crystal	symmetry	case	theory	remark	result
trigonal V₂N	P-31m	Re substituting for vanadium (Re_{V}), rich limits set by the pure elements or spontaneous vacancies, ignoring other compounds	RPBE on r2SCAN geometries	not checked against measurements	Re impurity formation energy in the V-rich limit, referenced to bulk Re 1.68 eV; Re impurity formation energy in the N-rich limit, referenced to bulk Re 0.41 eV
orthorhombic RhSi	Pnma	La substituting for Si (La_{Si}), rich limits set by the pure elements or spontaneous vacancies, ignoring other compounds	r2SCAN	not checked against measurements; may not be converged with the cell's size	La impurity formation energy in the Rh-rich limit, referenced to bulk La 1.28 eV; La impurity formation energy in the Si-rich limit, referenced to bulk La 2.98 eV